DFT results

InP, O-on-P substitution paired with an O-on-P substitution, charge 0, atom: In with 2 O at 2.69 to 2.70 Å and 2 P at 2.74 Å, 2.7 Å from the defect by DFT-r2SCAN => QTAIM atomic charge of In in the ground state 0.59 e, defect-induced change in the Bader charge on indium -0.23 e